[r²SCAN+rVV10] rhombohedral LiIn2P2 in R-3m: ρ = 4.36 g/cm^3, cohesive energy = 3.24 eV/atom
[PBEsol] monoclinic Sr2ScVO6 in C2/m: ρ = 5.08 g/cm^3